Crystal; Space group; Theory; Remark; Theoretical band gap [eV]; experimental value
Mg4SrBaN4; P-3m1; DFT (r2SCAN); -; 1.36; -
Pb4AgTe4I; I4/m; r²SCAN+rVV10; -; 0.90; -
Zn3Tm; Pnma; DFT (r2SCAN); 4f levels left out; 0.00; -
Mg2GeAs2; Cm; hybrid DFT (HSE06); -; 0.82; -
RbB5C; P4/nmm; GW (G₀W₀@r²SCAN); -; 2.08; -
cubic perovskite TiBaO3; -; DD-r²SCANH with spin-orbit coupling; -; 3.51; band gap 3.41 eV (thermal gap from high-temperature equilibrium conductivity (above 600 C), conductivity minimum vs PO2)
KH3F4; R-3c; hybrid DFT (HSE06); -; 9.99; -
BeSrAsH; P3m1; DFT (r2SCAN); -; 1.88; -
NdRbO2; R-3m; hybrid DFT (HSE06); 4f levels left out; 4.84; -
TaBi2SbO8; P-1; hybrid DFT (HSE06); -; 3.95; -
PTeBr9; Ima2; hybrid DFT (HSE06); -; 2.14; -
SbNS2Cl6; Immm; hybrid DFT (HSE06); -; 2.59; -